TiHgN₂ (P3m1) | PBE | lowest optical phonon frequency at Γ (imaginary shown as negative): 58.69 1/cm